Simulation summary

DD-PBE0 on HSE06 geometries predicts that Sb on Si's site next to a vacancy of Si in diamond cubic Si (space group Fd-3m) (charge 0, spin 1/2, about Cs symmetry) (remark: the ground state is unsure) has a net spin on all the Sb atoms of 0.02 electrons and a net spin on all the Si atoms of 0.98 electrons.